Simulation summary

Crystal & Space group & Method & Remark & Result & measured \\
\hline
KSbF6 & P42/mcm & r2SCAN & - & E_form -2.77 eV atom⁻¹ & - \\
Ge2Ni2Sr & I4/mmm & r2SCAN & - & magnetization M 0.00 Bohr magnetons per atom & - \\
HgOsY2(100) surface & Fm-3m & r2SCAN+rVV10 & perhaps lowered by a distortion & surface energy σ 1.42 J/m² & - \\
BrSeTi & P21/m & r2SCAN+rVV10 & - & cell volume per atom 23.6 Å³ per atom & - \\
Si with 47% Ge, doped with 10^19.5 cm⁻³ Ga, grown at 900 °C & - & HSE (25% exact exchange in Si, 33% in Ge) defect energies with mass action & - & log₁₀ of the hole density in cm⁻³ 19.50; supersaturation of the dopant -0.371 eV & - \\
HLuO2 & Pmn21 & r2SCAN & - & computed electronic band gap 4.97 eV & - \\
Ba2NbO4 & I4/mmm & r2SCAN+rVV10 & - & magnetization M 0.00 Bohr magnetons per atom & - \\
rock-salt CZr & Fm-3m & PBE & - & E_form -0.86 eV atom⁻¹ & formation enthalpy = -202 kJ/mol (cubic, 298 K) \\
Ca3OSb(100) surface & Pm-3m & PBE & - & surface energy σ 0.24 J/m² & - \\
AlC4Ta3Ti2 & P-6m2 & r2SCAN & - & cell volume per atom 12.0 Å³ per atom & - \\
AsMnZr & P-62m & r2SCAN & - & E_form -0.86 eV atom⁻¹ & - \\
GaS3Tl3 & P21/c & optB86b-vdW & - & cell volume per atom 26.7 Å³ per atom & - \\
BaHfN2 & P4/nmm & r2SCAN & - & cell volume per atom 17.9 Å³ per atom & - \\
CaYGe3 & Immm & r2SCAN & - & E_form -0.67 eV atom⁻¹ & - \\
TiN: the TiN(001) surface with 1 Al and 2 H added, structure b25918 & - & PBEsol & - & energy change from the start -0.11 eV & - \\
Si: silicon with 2 C and 1 H added, and 2 Si removed, in charge state +1, structure c23e7e & - & PBEsol & - & energy change from the start -2.23 eV & - \\